With OFR2, we obtain for TiMoSiGe (space group Pmm2, #25) a density of states within about 0.4 eV of the Fermi energy of 0.620 states/eV per atom.
Calculations on C at the N position (C_{N}) (site 2 of 4) in Ga₇N₄P₃ (space group Cm, #8) (1 in 12) with r²SCAN yield a unit-cell edge length a of 5.973 Å, a b of 3.449 Å, a c-axis lattice parameter of 20.25 Å, a ⟨d⟩ from the doped site to its 4 NNs of 2.013 Å and a relative change in mean atomic volume of -0.432 %.
Calculations on a neutral O vacancy defect (Vac_{O}) (site 5 of 8) in Ti₃SiO₈ (space group Pm, #6) (24-atom cell) with PBEsol yield a mean outward relaxation of the nearest neighbours around the defect of -0.011 Å and a maximum host-atom displacement Δr_max of 0.332 Å.
With r²SCAN, we obtain for MgHfTiO5 (space group Cmc21) a median of the optical transition energies of 8.110 eV.
With r²SCAN, we obtain for Sc₂HfRh₉ (space group P4/mmm, #123) a density of states within about 0.4 eV of the Fermi energy of 0.852 states/eV per atom.
Calculations on Cu₂SiTe₃ (space group Cm, #8) with PBEsol+D3(BJ) yield a computed bandgap of 0.00 eV.
With r²SCAN, we obtain for BaO₈Cl₂ (space group Fddd, #70) a computed largest eigenvalue gap in the neighborhood of the Fermi level of 6.714 eV and a computed electronic gap between occupied and empty levels of 6.714 eV.
With LDA, we obtain for the ScAuGa(11-20) surface (space group P6₃/mmc, #194) (4.4 Å film) a work function φ of 4.33 eV.
With EAM (force field), we obtain for the (11-20) surface of Cu4Al3 (space group R3m) (5.4 Å film) a surface formation energy of 1.32 J/m2.
With LDA, we obtain for the ScZr₅N₆(010) surface (space group C2/m, #12) (14.5 Å film) (remark: doubtful) a density of states within about 0.2 eV of the Fermi energy of 0.344 states/eV per atom.
With r2SCAN+rVV10, we obtain for the (001) surface of ScBiO3 (space group P21/c) (3.8 Å film) a surface formation energy of 0.66 J/m2.
With LDA, we obtain for the Au₂Al(001) surface (space group I4₁/amd, #141) (5.7 Å film) (remark: doubtful: it includes the strain energy of another functional's geometry) a surface formation energy of 0.89 J/m2.
With HISS+SOC, we obtain for the Na₂TlPO₄(100) surface (space group I-42m, #121) (5.6 Å film) a computed bandgap of 4.84 eV.
With HSE06, we obtain for the PtPd₅Ag₄(110) surface (space group P4/mmm, #123) (7.9 Å film) a work function φ of 4.82 eV.
With SevenNet-0+D3(BJ) (machine-learned potential), we obtain for a neutral O vacancy defect (Vac_{O}) (site 1 of 3) in SrHfP₂O₈ (space group C2/m, #12) (36-atom cell, from the pure elements) a formation energy E_f of 5.22 eV.
Calculations on ordered Sr₀.₅Ca₀.₅Ag (space group P4/mmm, #123) with r²SCAN yield an atomic volume of 27.2 Å^3/atom.